Computed values

crystal & symmetry & functional & remark & formation energy [eV/atom] & measured \\
\hline
TaAl & Cmmm & PET-OMAD-S (machine-learned potential) & doubtful: it relaxed to a cell whose proportions differ from the given one's by over 8% & -0.23 & TaAl (phase not stated): formation enthalpy = -19.2 kcal/mol (298 K) \\
Na4Zn4AsP3 & P-43m & DFT-r2SCAN & - & -0.37 & - \\
GdPtGe & Pnma & PBE+U & - & -1.07 & - \\
AlSc$_{2}$Y$_{2}$N$_{5}$ & C2/m & DFT-PBEsol & - & -1.71 & - \\
ordered CuTe$_{0.5}$Se$_{0.5}$ & P$\bar{6}$m2 & DFT-PBE & - & -0.02 & - \\
ZrHf$_{2}$C$_{3}$ & P2/m & MACE-MPA-0 (machine-learned potential) & - & -0.97 & - \\
TaGeSi & Fdd2 & optB88-vdW & - & -0.13 & - \\
Sc$_{2}$O$_{2}$Se & I$\bar{4}$m2 & SevenNet-0 (machine-learned potential) & - & -2.80 & - \\
Ni$_{2}$Fe$_{2}$SiP & Pmc2$_{1}$ & DFT-PBE & - & -0.46 & - \\
NiTaHfSi$_{2}$ & I$\bar{4}$m2 & SevenNet-l3i5 (machine-learned potential) & - & -0.48 & - \\
ScSbO$_{4}$ & I4$_{1}$/amd & MACE-MPA-0 (machine-learned potential) & - & -2.26 & - \\
ordered Ba$_{0.5}$Ca$_{0.5}$Si$_{2}$ & P2/m & DFT-PBEsol & - & -0.39 & - \\
V$_{8}$Zn$_{3}$CoO$_{16}$ & P1 & PBE+U & - & -2.33 & - \\
MgMnO2 & R-3m & SCAN & not the ground state; doubtful: it includes the strain energy of another functional's geometry & -2.45 & - \\
ordered AlTe$_{0.5}$Se$_{0.375}$S$_{0.125}$ & P3m1 & PET-OMat-S+D3(BJ) (machine-learned potential) & - & -0.46 & - \\
TiSi$_{5}$C$_{6}$ & P3m1 & SevenNet-0 (machine-learned potential) & - & -0.27 & - \\
Mn$_{2}$Na$_{4}$Rb$_{2}$O$_{5}$ & P4$_{2}$/mnm & PBE+U & - & -1.54 & - \\
RbBiO2 & R-3m & MACE-MPA-0 (machine-learned potential) & - & -1.41 & - \\
CaNaO2 & P4/mmm & PBE+D4 & - & -1.85 & - \\
NbBiSr$_{2}$O$_{6}$ & P4/mmm & MS2 & doubtful: it includes the strain energy of another functional's geometry & -2.36 & - \\
In$_{3}$PAsSb & Cm & MACE-MPA-0 (machine-learned potential) & - & -0.19 & - \\
Hf$_{2}$Co & Fm$\bar{3}$m & SevenNet-0 (machine-learned potential) & - & -0.12 & - \\
rh-In$_{2}$O$_{3}$ & - & DFT-r2SCAN & - & -1.86 & formation enthalpy = -925.92 kJ/mol, or -1.9193 eV/atom (α, 298 K) \\
Pt$_{2}$Pd & Immm & vdW-DF2 & - & -0.02 & - \\